Computed values

Crystal; Space group; Case; Theory; Remark; Result
the gas-phase protolysis MoO2(NH2)Br + NH3 → MoO2(NH2)2 + HBr; -; -; ωB97X-D3(BJ); -; "d(Mo–N) of the new bond in the first product 1.93 Å; BO_Mayer(Mo–N) of the new bond in product 1 1.02; Hirshfeld charge q(Mo) in the first product 0.94 e; length of the newly formed H–Br bond in the second product 1.42 Å; Mayer's bond order for the new hydrogen-bromine bond in the second-listed product 0.99"
hydroxylated hexagonal La2O3(0001), with 10.0 OH per nm²; -; "C atom (in C7H12NOZr; bonded to H, 2 C and Zr; one of 5 alike) of the adsorbed product of the step O-Zr(C5H5)(NMe2)2* + H2O → O-Zr(C5H5)(NMe2)(OH)* + HNMe2 (earlier: ZrCp(NMe2)3 binds at O-H and loses NMe2 as HNMe2), coverage 0.83 per nm²"; r2SCAN ΔSCF on r2SCAN+rVV10 geometries; "not checked against measurements; one of several forms of this termination; the surface is metastable, as it has a lower form; the product may have lower forms"; initial-state part of the C 1s shift (relative to C bonded to H, 2 C and Zr in gaseous ZrCp(NMe2)3) -0.92 eV
interstitial Sb in amorphous SiBCN containing 8% H; -; in the +1 charge state, mean over the most stable site of each cell; r2SCAN; "the glass is a bond-switching model; the guest binds to a flaw of the glass in some cells; charge or spin leaves the guest in some cells"; "QTAIM charge of Sb 0.97 e; net spin magnetization 0.7 μ_B"
one H substituting for O in amorphous In-Ga-Mg oxide (In:Ga:Mg = 1:1:1); -; -; HSE06; "a learned potential made the glass; not checked against measurements"; "std. dev. over sites of the lowest single-hop barrier, H from metal to hydroxyl, charge +1 0.29 eV; σ(Ea,min) over sites for a single metal-to-metal H hop, q = +1 0.65 eV"
bare (100) face of TiN; -; "C atom (in C9H21O3Ti; bonded to H, O and 2 C; one of 3 alike) of the adsorbed product of the step Ti(OiPr)4 → Ti(OiPr)3* + OiPr*, at a coverage of 0.86/nm²"; r2SCAN ΔSCF on r2SCAN+rVV10 geometries; "its lab check passed, but had no case like this; not fully relaxed in its magnetic state; the product may have lower forms; the hole is probably overscreened in this small cell"; binding energy of the C 1s photoemission line (zero at the Fermi level, calibrated using one measured line) 287.77 eV
O vacancy close to the o-Hf₀.₅Zr₀.₅O₂(100)/a-Al₂O₃ heterointerface; -; 0.8 Å into the orthorhombic Hf0.5Zr0.5O2 from interface 1, total charge +1, reaction: H in the O vacancy → the vacancy + H on a nearby anion; r2SCAN + harmonic transition-state theory; "one path at one site in one model; a higher saddle may be missing; the products have a lower arrangement; only H's modes are counted; no tunnelling; not checked against measurements"; "kr,H/kr,D at 125 °C 1.2; kr,H/kr,D at 400 °C 1.2"
amorphous In-Ga oxide (In:Ga = 2:1); -; "O atom (bonded to 4 In; 3.64 Å from the defect) at interstitial H (charge -1; as H on metal; nearest metals In at 1.9 Å, In at 2.0 Å, In at 2.3 Å, Ga at 3.2 Å and In at 3.3 Å)"; r2SCAN; "such values missed their lab check; a learned potential made the glass; usually not the lowest form at this charge"; "¹⁷O quadrupolar coupling constant C_Q -1.70 MHz; EFG tensor asymmetry 0.44"
ruthenium metal; P6₃/mmc; substitutional-interstitial Mo-O pair (Mo on the Ru site), 96-site cell, 1.89 Å separation, no common host neighbours, O with 3 Ru neighbours; r2SCAN; -; closest O-Ru contact 1.91 Å